Task: estimate the HISS+SOC result for Ge2PtTi6 (P-62m).
Answer: mean atomic volume 16.0 A^3/atom

Q: What does OFR2 give for BaCu2P2Sn (P-3m1)?
A: The mean atomic volume is 20.4 A^3/atom.